According to r²SCAN+D3(BJ)-ATM, Ag4InBi in #216 has a cell volume per atom of 20.6 A^3/atom.